{"formula": "Na₂Zn₇Sn₂As₈", "sg": "P4₂/nmc", "xc": "r2SCAN+rVV10", "atomic volume [Å^3/atom]": 22}